Computed values

r2SCAN+rVV10 predicts that FeCoNi [P3m1, No. 156] (remark: doubtful: it includes the strain energy of another functional's geometry) has an E_form of 0.02 eV per atom.

PBEsol gives V_Cs× in CsCd₄As₃ [R-3m, No. 166] (32-atom supercell, elemental reference states) a defect formation energy of 2.08 eV.

MACE-MPA-0 (machine-learned potential) predicts that the LaTe₂ (100) surface [Pma2, No. 28] (11.3 Å thick film) (remark: doubtful) has a surface energy γ of 0.58 J/m2.

BLYP gives a (110) film of InP (about 8 Å thick, with N for the outermost P) an ionisation energy of 4.50 eV.